| compound | symmetry | theory | shear modulus [GPa] | elastic modulus (E) [GPa] |
|---|---|---|---|---|
| Tl4Ge7S3 | P-3m1 | r2SCAN+rVV10 | 22 | 55 |